Computed values

When GaPO4 (trigonal, P3121) is measured, the formation enthalpy is -1413 kJ/mol. Calculations on CrVO4-type gallium phosphate with RPA@r²SCAN yield a formation energy from the elements of -2.3 eV atom⁻¹.
With r²SCAN+rVV10, we obtain for Ni2Sr2As2N [C2/m] (remark: doubtful: it includes the strain energy of another functional's geometry) a formation energy from the elements of -0.8 eV atom⁻¹.